Sc2InAl3N6 (space group P-3m1, #164) (-0.8% biaxial strain in the (0001) plane) was studied in GAM, where its calculated band gap equals 1.1 eV.